Simulation summary

| Crystal | Symmetry | Case | Functional | Remark | Result |
|---|---|---|---|---|---|
| monoclinic HfO2 | P21/c | Mn migration by the interstitial mechanism, path: the lowest for long-range travel within one plane, charge +3 | DFT-HSE06 | a rival form or path lies close; not checked against measurements | migration volume (positive if pressure raises the barrier) 15.5 Å^3 |
| HfZrO4 | Pc | platinum diffusing interstitially, an ordered alloy, path: the lowest for long-range travel along one line, charge +2 | DFT-PBEsol | a rival form or path lies close; not checked against measurements | migration volume (positive if pressure raises the barrier) 4.9 Å^3; strain derivative of the migration barrier for biaxial strain in the (001) plane (tensile positive) 14 meV/%; change in migration barrier per unit tensile strain, uniaxial stress along [100] 47 meV/% |
| TiN | - | oxygen–vacancy pair moving on the nitrogen sublattice, path: the lowest for long-range travel | RPBE | a rival form or path lies close; not checked against measurements | migration volume (positive if pressure raises the barrier) 6.5 Å^3; minimum ∂E_m/∂ε_biax over orientations, (001) plane, tensile strain positive -210 meV/%; strain derivative of the migration barrier for biaxial strain in the (001) plane (tensile positive), maximum over orientations -123 meV/%; min. dE_m/dε over orientations (uniaxial stress ∥ [100], tensile ε > 0) -99 meV/%; max. dE_m/dε over orientations (uniaxial stress ∥ [100], tensile ε > 0) -28 meV/% |
| zinc-blende SiGe | - | sulfur diffusing interstitially, an ordered alloy, path: the lowest for long-range travel, charge 0 | DFT-HSE06 | a rival form or path lies close; not checked against measurements | migration volume (positive if pressure raises the barrier) 0.2 Å^3; minimum ∂E_m/∂ε_biax over orientations, (001) plane, tensile strain positive -95 meV/%; strain derivative of the migration barrier for biaxial strain in the (001) plane (tensile positive), maximum over orientations 186 meV/%; min. dE_m/dε over orientations (uniaxial stress ∥ [110], tensile ε > 0) -52 meV/%; max. dE_m/dε over orientations (uniaxial stress ∥ [110], tensile ε > 0) 122 meV/% |
| cubic diamond (C) | - | fluorine diffusing interstitially, path: the lowest for long-range travel, charge -1 | DD-r²SCAN | depends on the cell's size; a rival form or path lies close; the same calculation in r2SCAN missed its lab check | migration volume (positive if pressure raises the barrier) -0.7 Å^3; minimum ∂E_m/∂ε_biax over orientations, (001) plane, tensile strain positive -36 meV/%; strain derivative of the migration barrier for biaxial strain in the (001) plane (tensile positive), maximum over orientations 189 meV/%; min. dE_m/dε over orientations (uniaxial stress ∥ [110], tensile ε > 0) -102 meV/%; max. dE_m/dε over orientations (uniaxial stress ∥ [110], tensile ε > 0) 290 meV/% |
| hexagonal La2O3 | - | boron–vacancy pair moving on the lanthanum sublattice, path: the lowest for long-range travel within one plane, charge -3 | DFT-HSE06 | a rival form or path lies close; not checked against measurements | migration volume (positive if pressure raises the barrier) -1.6 Å^3; strain derivative of the migration barrier for biaxial strain in the (001) plane (tensile positive) 222 meV/%; min. dE_m/dε over orientations (uniaxial stress ∥ [100], tensile ε > 0) 26 meV/%; max. dE_m/dε over orientations (uniaxial stress ∥ [100], tensile ε > 0) 61 meV/% |
| zinc-blende BN | - | carbon diffusing interstitially, path: the lowest for long-range travel, charge 0 | DFT-r2SCAN | a rival form or path lies close; not checked against measurements | migration volume (positive if pressure raises the barrier) -0.1 Å^3; minimum ∂E_m/∂ε_biax over orientations, (001) plane, tensile strain positive -114 meV/%; strain derivative of the migration barrier for biaxial strain in the (001) plane (tensile positive), maximum over orientations 181 meV/%; min. dE_m/dε over orientations (uniaxial stress ∥ [110], tensile ε > 0) -168 meV/%; max. dE_m/dε over orientations (uniaxial stress ∥ [110], tensile ε > 0) 120 meV/% |
| GaN | - | yttrium–vacancy pair moving on the gallium sublattice, path: the lowest for long-range travel within one plane, charge -3 | DFT-r2SCAN | a rival form or path lies close; not checked against measurements | migration volume (positive if pressure raises the barrier) 4.0 Å^3; strain derivative of the migration barrier for biaxial strain in the (001) plane (tensile positive) -147 meV/%; min. dE_m/dε over orientations (uniaxial stress ∥ [100], tensile ε > 0) -58 meV/%; max. dE_m/dε over orientations (uniaxial stress ∥ [100], tensile ε > 0) -37 meV/% |
| Ru | - | palladium–vacancy pair moving on the ruthenium sublattice, path: the lowest for long-range travel | DFT-r2SCAN | a rival form or path lies close; the same calculation in PBEsol missed its lab check | migration volume (positive if pressure raises the barrier) 2.6 Å^3; strain derivative of the migration barrier for biaxial strain in the (001) plane (tensile positive) -84 meV/%; min. dE_m/dε over orientations (uniaxial stress ∥ [100], tensile ε > 0) -56 meV/%; max. dE_m/dε over orientations (uniaxial stress ∥ [100], tensile ε > 0) 19 meV/% |
| monoclinic ZrO2 | - | boron diffusing interstitially, path: the lowest for long-range travel along one line, charge +3 | DFT-r2SCAN | a rival form or path lies close; not checked against measurements | migration volume (positive if pressure raises the barrier) -8.1 Å^3; strain derivative of the migration barrier for biaxial strain in the (001) plane (tensile positive) -107 meV/%; change in migration barrier per unit tensile strain, uniaxial stress along [100] 56 meV/% |
| Ni | - | ruthenium–vacancy pair moving on the nickel sublattice, path: the lowest for long-range travel | RPBE | a rival form or path lies close; this method missed its lab check | migration volume (positive if pressure raises the barrier) 1.3 Å^3; minimum ∂E_m/∂ε_biax over orientations, (111) plane, tensile strain positive -43 meV/%; strain derivative of the migration barrier for biaxial strain in the (111) plane (tensile positive), maximum over orientations 3 meV/%; min. dE_m/dε over orientations (uniaxial stress ∥ [100], tensile ε > 0) -80 meV/%; max. dE_m/dε over orientations (uniaxial stress ∥ [100], tensile ε > 0) 34 meV/% |
| AlN | - | silicon diffusing interstitially, path: the lowest for long-range travel within one plane, charge 0 | DFT-HSE06 | a rival form or path lies close; not checked against measurements | migration volume (positive if pressure raises the barrier) -1.8 Å^3; strain derivative of the migration barrier for biaxial strain in the (001) plane (tensile positive) 102 meV/%; min. dE_m/dε over orientations (uniaxial stress ∥ [100], tensile ε > 0) -47 meV/%; max. dE_m/dε over orientations (uniaxial stress ∥ [100], tensile ε > 0) 139 meV/% |
| monoclinic Ga2O3 | - | zinc–vacancy pair moving on the gallium sublattice, path: the lowest for long-range travel along one line, charge -4 | DFT-PBEsol | the pair may not be bound; a rival form or path lies close; not checked against measurements | migration volume (positive if pressure raises the barrier) 0.4 Å^3; strain derivative of the migration barrier for biaxial strain in the (001) plane (tensile positive) 52 meV/%; change in migration barrier per unit tensile strain, uniaxial stress along [100] 98 meV/% |
| 4H-SiC | P63mc | Cu migration by the interstitial mechanism, path: the lowest for long-range travel, charge +1 | DFT-HSE06 | a rival form or path lies close; not checked against measurements | migration volume (positive if pressure raises the barrier) 1.9 Å^3; strain derivative of the migration barrier for biaxial strain in the (001) plane (tensile positive) -17 meV/%; min. dE_m/dε over orientations (uniaxial stress ∥ [100], tensile ε > 0) -52 meV/%; max. dE_m/dε over orientations (uniaxial stress ∥ [100], tensile ε > 0) 16 meV/% |
| Si | - | aluminum diffusing interstitially, path: the lowest for long-range travel, charge +1 | DFT-PBEsol | a rival form or path lies close; the same calculation in r2SCAN missed its lab check | migration volume (positive if pressure raises the barrier) 0.9 Å^3; minimum ∂E_m/∂ε_biax over orientations, (001) plane, tensile strain positive -13 meV/%; strain derivative of the migration barrier for biaxial strain in the (001) plane (tensile positive), maximum over orientations 6 meV/%; min. dE_m/dε over orientations (uniaxial stress ∥ [110], tensile ε > 0) -31 meV/%; max. dE_m/dε over orientations (uniaxial stress ∥ [110], tensile ε > 0) 34 meV/% |
| diamond-cubic Ge | Fd-3m | Br migration by the interstitial mechanism, path: the lowest for long-range travel, charge +1 | DFT-r2SCAN | this method missed its lab check | migration volume (positive if pressure raises the barrier) 4.7 Å^3; minimum ∂E_m/∂ε_biax over orientations, (001) plane, tensile strain positive -59 meV/%; strain derivative of the migration barrier for biaxial strain in the (001) plane (tensile positive), maximum over orientations 34 meV/%; min. dE_m/dε over orientations (uniaxial stress ∥ [110], tensile ε > 0) -60 meV/%; max. dE_m/dε over orientations (uniaxial stress ∥ [110], tensile ε > 0) 52 meV/% |
| ZnO | - | silver diffusing interstitially, path: the lowest for long-range travel within one plane, charge +1 | DFT-r2SCAN | a rival form or path lies close; not checked against measurements | migration volume (positive if pressure raises the barrier) 3.1 Å^3; strain derivative of the migration barrier for biaxial strain in the (001) plane (tensile positive) -45 meV/%; change in migration barrier per unit tensile strain, uniaxial stress along [100] -12 meV/% |
| GaAs | - | nitrogen–vacancy pair moving on the arsenic sublattice, path: the lowest for long-range travel, charge +1 | DD-r²SCAN | a rival form or path lies close; the same calculation in r2SCAN missed its lab check | migration volume (positive if pressure raises the barrier) 9.2 Å^3; minimum ∂E_m/∂ε_biax over orientations, (001) plane, tensile strain positive -78 meV/%; strain derivative of the migration barrier for biaxial strain in the (001) plane (tensile positive), maximum over orientations -4 meV/%; min. dE_m/dε over orientations (uniaxial stress ∥ [110], tensile ε > 0) -97 meV/%; max. dE_m/dε over orientations (uniaxial stress ∥ [110], tensile ε > 0) 55 meV/% |
| rutile SnO2 | P42/mnm | Si migration by the vacancy mechanism, path: the lowest for long-range travel along one line, on Sn's site, paired with a vacancy of Sn, charge -4 | DFT-r2SCAN | a rival form or path lies close; not checked against measurements | migration volume (positive if pressure raises the barrier) 3.7 Å^3; strain derivative of the migration barrier for biaxial strain in the (001) plane (tensile positive) -220 meV/%; min. dE_m/dε over orientations (uniaxial stress ∥ [100], tensile ε > 0) -47 meV/%; max. dE_m/dε over orientations (uniaxial stress ∥ [100], tensile ε > 0) -41 meV/% |
| Cu | - | silver–vacancy pair moving on the copper sublattice, path: the lowest for long-range travel | RPBE | the same calculation in PBEsol missed its lab check | migration volume (positive if pressure raises the barrier) 1.9 Å^3; minimum ∂E_m/∂ε_biax over orientations, (111) plane, tensile strain positive -24 meV/%; strain derivative of the migration barrier for biaxial strain in the (111) plane (tensile positive), maximum over orientations -14 meV/%; min. dE_m/dε over orientations (uniaxial stress ∥ [100], tensile ε > 0) -55 meV/%; max. dE_m/dε over orientations (uniaxial stress ∥ [100], tensile ε > 0) 29 meV/% |
| α-Ti | - | fluorine diffusing interstitially, path: the lowest for long-range travel | RPBE | the same calculation in PBEsol missed its lab check | migration volume (positive if pressure raises the barrier) 5.5 Å^3; strain derivative of the migration barrier for biaxial strain in the (001) plane (tensile positive) -55 meV/%; min. dE_m/dε over orientations (uniaxial stress ∥ [100], tensile ε > 0) -20 meV/%; max. dE_m/dε over orientations (uniaxial stress ∥ [100], tensile ε > 0) -15 meV/% |
| C54 TiSi2 | Fddd | vanadium–vacancy pair moving on the titanium sublattice, path: the lowest for long-range travel along one line | DFT-PBEsol | a rival form or path lies close; not checked against measurements | migration volume (positive if pressure raises the barrier) 9.9 Å^3; strain derivative of the migration barrier for biaxial strain in the (001) plane (tensile positive) -150 meV/%; change in migration barrier per unit tensile strain, uniaxial stress along [100] -63 meV/% |
| wurtzite BeO | P63mc | As migration by the interstitial mechanism, path: the lowest for long-range travel, charge -1 | DFT-HSE06 | a rival form or path lies close; not checked against measurements | migration volume (positive if pressure raises the barrier) 1.0 Å^3; strain derivative of the migration barrier for biaxial strain in the (001) plane (tensile positive) -19 meV/%; min. dE_m/dε over orientations (uniaxial stress ∥ [100], tensile ε > 0) -48 meV/%; max. dE_m/dε over orientations (uniaxial stress ∥ [100], tensile ε > 0) 26 meV/% |
| α-Al2O3 | R-3c | silver diffusing interstitially, path: the lowest for long-range travel, charge +2 | DFT-HSE06 | a rival form or path lies close; not checked against measurements | migration volume (positive if pressure raises the barrier) 4.9 Å^3 |
| bixbyite In2O3 | - | beryllium–vacancy pair moving on the indium sublattice, path: the lowest for long-range travel, charge -4 | DFT-r2SCAN | the pair may not be bound; a rival form or path lies close; not checked against measurements | migration volume (positive if pressure raises the barrier) 0.9 Å^3; minimum ∂E_m/∂ε_biax over orientations, (001) plane, tensile strain positive -68 meV/%; strain derivative of the migration barrier for biaxial strain in the (001) plane (tensile positive), maximum over orientations 102 meV/%; min. dE_m/dε over orientations (uniaxial stress ∥ [110], tensile ε > 0) -83 meV/%; max. dE_m/dε over orientations (uniaxial stress ∥ [110], tensile ε > 0) 43 meV/% |
| Mo | - | zinc–vacancy pair moving on the molybdenum sublattice, path: the lowest for long-range travel | DFT-r2SCAN | the same calculation in PBEsol missed its lab check | migration volume (positive if pressure raises the barrier) 0.5 Å^3; minimum ∂E_m/∂ε_biax over orientations, (110) plane, tensile strain positive -49 meV/%; strain derivative of the migration barrier for biaxial strain in the (110) plane (tensile positive), maximum over orientations 37 meV/%; min. dE_m/dε over orientations (uniaxial stress ∥ [100], tensile ε > 0) -6 meV/%; max. dE_m/dε over orientations (uniaxial stress ∥ [100], tensile ε > 0) 0 meV/% |
| InP | - | magnesium diffusing interstitially, path: the lowest for long-range travel, charge +2 | DFT-r2SCAN | this method missed its lab check | migration volume (positive if pressure raises the barrier) 2.0 Å^3; strain derivative of the migration barrier for biaxial strain in the (001) plane (tensile positive) -8 meV/%; min. dE_m/dε over orientations (uniaxial stress ∥ [110], tensile ε > 0) -14 meV/%; max. dE_m/dε over orientations (uniaxial stress ∥ [110], tensile ε > 0) 7 meV/% |
| α-quartz SiO2 | P3221 | Cr migration by the interstitial mechanism, path: the lowest for long-range travel along one line, charge 0 | DFT-r2SCAN | a rival form or path lies close; not checked against measurements | migration volume (positive if pressure raises the barrier) -11.3 Å^3 |
| CuAu-I ordered InGaAs2 | P-4m2 | silicon diffusing interstitially, an ordered alloy, path: the lowest for long-range travel within one plane, charge +2 | DFT-r2SCAN | a rival form or path lies close; not checked against measurements | migration volume (positive if pressure raises the barrier) 5.7 Å^3; strain derivative of the migration barrier for biaxial strain in the (001) plane (tensile positive) -91 meV/%; smallest (signed) strain coefficient of the migration barrier over all orientations, uniaxial tension along tetragonal [100] -103 meV/%; maximum strain derivative of the migration barrier over orientations, for tensile strain under uniaxial stress along [100] of the tetragonal cell 13 meV/% |
| Ta | Im-3m | migration of the tantalum vacancy, path: a nearest-neighbour hop | DFT-PBEsol | this method missed its lab check | migration volume (positive if pressure raises the barrier) 0.4 Å^3; minimum ∂E_m/∂ε_biax over orientations, (110) plane, tensile strain positive -50 meV/%; strain derivative of the migration barrier for biaxial strain in the (110) plane (tensile positive), maximum over orientations 42 meV/%; change in migration barrier per unit tensile strain, uniaxial stress along [100] -1 meV/% |